{"formula": "Ti3Co2Au3", "sg": "P-62m, No. 189", "xc": "MACE-MPA-0 (machine-learned potential)", "formation enthalpy [eV per atom]": -0.42}
{"formula": "Ba2LuBiO6", "sg": "Fm-3m, No. 225", "xc": "GGA-PBEsol", "formation enthalpy [eV per atom]": -2.48}